Computed values

Crystal & Symmetry & System & Method & Calculated direct band gap [eV] \\
\hline
InAl$_{3}$AsSb$_{3}$ & Cm & P = 3 GPa & DFT-PBEsol & 0.456 \\
CsYIn$_{2}$I$_{4}$Br$_{2}$ & P1 & uniaxially strained by +2% along [001], zero transverse strain & r2SCAN0 & 4.032 \\